Calculated properties

With r²SCAN, we obtain for t-phase ZrO2 (P42/nmc) with 12.5% Sc (cation-site basis) and 3.12% compensating O vacancies (O-site basis) (film constrained in plane to the (001) net of the polar phase, biaxially strained by 0%, own lowest-energy orientation, alloy modeled by one Zr28Sc4O62 SQS) (remark: the same calculation in r2SCAN+rVV10 missed its lab check) a mean static dielectric constant at fixed strain of 39.3, a static κ normal to the film at fixed strain, in-plane fourfold axis of 47.8, a smallest principal static relative permittivity, strain-clamped of 20.3, an intermediate principal value of the clamped static dielectric tensor of 43.7 and a maximum principal value of the clamped static dielectric tensor (constant strain) of 53.9.
Calculations on Al(CH3)2Cl* on Al/Sc-terminated Al3Sc(111) bearing 2.5 pre-adsorbed N,N′-dimethylacetamidinate (Me-amd) ligands per nm² (2.03 nm² cell, Me-amd: N,N'-dimethylacetamidinate) with rev-vdW-DF2 (remark: this method missed its lab check on clean surfaces; an adsorbed state may be short-lived; the clean surface's cell may differ in width; it binds differently on the clean surface) yield a ΔE_ads relative to the clean surface (positive = weaker adsorption) of 0.24 eV.
Calculations on an O vacancy near the interface of amorphous SiO2 on β-Ga2O3(010) (0.9 Å into the β-Ga2O3 from interface 1, at a site bonded to 3 Ga, Fermi level at the VBM of β-Ga2O3, against O2 molecules) with r²SCAN (remark: one site in one model; not checked against measurements) yield a defect formation energy in charge state +2 of 0.63 eV, a defect formation energy in charge state +1 of 2.69 eV and a defect formation energy in charge state 0 of 4.43 eV.
Calculations on a Zn atom (bonded to 4 O; 1.73 Å from the defect) at an O vacancy (charge +2; the missing O was bonded to 1 In and 3 Zn; nearest metals Zn at 1.7 Å, Zn at 1.9 Å, Zn at 2.5 Å, In at 2.7 Å and Zn at 3.3 Å) in non-crystalline In-Zn oxide of metal composition In:Zn = 1:5 with r²SCAN (remark: not checked against measurements; a learned potential made the glass; includes a lasting rearrangement of the glass; without the cell's charged background, about 0.2 eV higher per unit of positive charge; with the core hole its sign may differ) yield an initial-state Zn 1s core-level shift (CLS) from the mean Zn binding energy in the defect-free film of -0.02 eV and a change in the atom's initial-state Zn 1s binding energy on introducing the defect of 0.22 eV.
With r²SCAN on r²SCAN+rVV10 geometries, we obtain for the adsorbed product of the step O-SiH2(NEt2)* + H2O → O-SiH2(OH)* + HNEt2 (earlier: SiH2(NEt2)2 binds at O-H and loses NEt2 as HNEt2) on monoclinic HfO2(-111) hydroxylated to 2.3 bridged and 2.3 terminal OH groups/nm² (surface coverage 0.76 nm⁻²) (remark: the product may have lower forms) a vacuum-level shift upon adsorption (vs. the adsorbate-free surface) of -0.02 eV.
With r²SCAN molecular dynamics, we obtain for one impact of a neutral 25 eV Ne atom on Br-Si(100)(2×1) with one Si-Br bond on each dimer atom (incident along the surface normal, aim point 0.1 Å from the topmost Si, trajectory 0.77 Å from Br (2.1 Å above the top) and 0.10 Å from a top Si, T = 0 K, depth measured down from the topmost host atom (negative above)) (remark: one trajectory, not a mean) a potential energy gained by the system at time 112.1 fs of 8.56 eV and a potential energy gained by the system at time 490.1 fs of 8.11 eV.
Calculations on a near-interfacial O_i defect in the SiO2-on-4H-SiC(11-20) structure (1.1 Å into the 4H-SiC from interface 2, bonded to 2 Si at charge 0, bonded to 2 Si at charge -2) with HSE06 (remark: one site in one model; its rebonding leaves an atom further out short of a bond; its depth differs with its charge) yield a total spin magnetisation in charge state -1 of 1 μB, an O–Si bond length, the shortest bond of the O atom, in charge state -1 of 1.619 Å, a q_IAO(O), charge state -1 of -0.91 e and a highest Hirshfeld atomic spin density, on C, q = -1 of 0.57 μB.
With r²SCAN+rVV10, we obtain for the reaction Ge-Se + CH3OH → Ge-OCH3 + H-Se of one molecule with one Ge-Se bond in amorphous GeSe (at one 2.36 Å bond picked for a low transition state, with the attacked Ge bonded to 4 Se, and the leaving Se to 2 Ge at an angle of 97° to the bond) (remark: this method missed its lab check on reaction energies; a learned potential made the glass) a ΔG_rxn (25 °C, each gas at 1 bar) of 0.84 eV, a ΔG_rxn (400 °C, each gas at 1 bar) of 1.45 eV and a ΔG_rxn (900 °C, each gas at 1 bar) of 2.19 eV.
Calculations on the reaction AlCl3(g) → AlCl2* + Cl* (dissociative adsorption; AlCl2 goes to the N atom and Cl to the Al atom) at two bonded surface atoms (bare Al and bare N) on bare AlN(11-20) (simulation box cross-sectional area: 1.07 nm2) with transition-state theory on RPBE//r²SCAN+rVV10 (remark: r2SCAN+rVV10 missed its lab check on barriers) yield a log10 of the reaction rate per free site (s⁻¹) from the gas phase at 1 Torr and 1350 °C of -0.5, a log10 of the reaction rate per free site (s⁻¹) from the gas phase at 1 Torr and 1600 °C of -0.2, a log10(k/s⁻¹) from the adsorbed state at 1100 °C of 3.1, a log10(k/s⁻¹) from the adsorbed state at 1350 °C of 4.6 and a log10(k/s⁻¹) from the adsorbed state at 1600 °C of 5.7.
With HSE06, we obtain for a Mg–N defect pair (Mg(B)–N(B)) in hexagonal BN (C1-symmetric configuration, charge 0, at the experimental lattice) a shortest N–N bond length at the defect of 1.312 Å.
With PBEsol ΔSCF on r²SCAN+rVV10 geometries, we obtain for a Si atom (bonded to 2 C and 2 Cl) of intact adsorbed SiMe2Cl2 on bare Ru(0001) (coverage 0.99 per nm²) (remark: not checked against measurements; at best metastable, as a reacted form is lower) a core-level Si 2p3/2 binding-energy shift (relative to Si bonded to 2 C and 2 Cl in gaseous SiMe2Cl2, after adding the adsorbate-free surface's work function) of -0.75 eV.
Calculations on the ligand transfer F* + SiFCl3 → Cl* + SiF2Cl2, which hands Cl to a top Zn atom (originally bonded to 4 F and 1 O) on fluorinated w-ZnO(10-10) (11.9 F/nm²) (periodic surface cell, 1.34 nm² in area) with RPBE//r²SCAN+rVV10 (remark: not checked against measurements; the surface is metastable, as it has a lower form) yield a reactant adsorption energy before reaction (negative means binding) of 0.34 eV, an overall reaction energy, separated reactants to separated products of -0.88 eV, an E(adsorbed products) − E(separated reactants) of -0.47 eV and an E_des(product) of -0.41 eV.
Calculations on 2H-phase MoTe2 (P63/mmc) with 6.25% substitution of Br for Te (dopant density 1.6×10²¹ cm⁻³) (bulk layered host, neutral dopants in periodic supercell geometry, lattice held at undoped r2SCAN+rVV10 values, site sym. m, w/o SOC) with LAK on r²SCAN+rVV10 geometries (remark: not checked against measurements; another form is close in energy, and other methods may prefer it) yield a net magnetic moment per dopant of 1 μB, a site-projected magnetic moment of Br of 0.02 μB and a magnetic moment on the neighbours of Br of 1.43 μB.
Calculations on the reaction Si-O + NH3 → Si-NH2 + H-O of one molecule with one Si-O bond in a-TiSi2O6 (one site selected for a low-lying product, d(Si–O) = 1.61 Å, ∠Si–O–Ti = 159°, attacked Si with 4 O neighbors, leaving O with 1 Si and 1 Ti) with rev-vdW-DF2 on r²SCAN+rVV10 geometries (remark: barely checked against measurements; a learned potential made the glass; other bonds change too; probably about 0.2 eV too low, to judge by coupled cluster on molecules; the search is unsure in glasses with a metal; the highest of 3 saddles) yield an activation barrier ΔE‡ referenced to the molecule's most stable precursor state at the bond of 0.77 eV.
With LAK on r²SCAN geometries, we obtain for an O atom (bonded to 3 In at 2.09 to 2.12 Å) in non-crystalline In-Zn oxide of metal composition In:Zn = 2:1 (non-defective cell, melt-quench realization 7) (remark: such values missed their lab check; a learned potential made the glass) a ¹⁷O NMR quadrupolar coupling parameter C_Q of 5.32 MHz.
With G0W0@ωB97X-D3(BJ)//ωB97X-D3(BJ), we obtain for gaseous POI (name: iodooxophosphorus) (remark: not checked against measurements) a binding energy of occupied level 7, counted from the highest, with levels of like energy grouped of 22.1 eV and a binding energy of occupied level 8, counted from the highest, with levels of like energy grouped of 31.4 eV.